Computed values

Compound; System; Functional; Remark; EB(F 1s) (adsorbate-free surface E_vac = 0, calibrated to one experimental line) [eV]
clean anatase TiO2(101) surface; "F atom (in ClF2; bonded to Cl; F-Cl 1.64 Å) of reacted ClF3 (split into ClF2 (on O) and F (on Ti)), coverage 0.86 per nm²"; r²SCAN ΔSCF on r²SCAN+rVV10 geometries; "its lab check passed, but had no case like this; other products may be lower; less sure, as electrons probably drifted into a level that the hole pulls down"; 692.10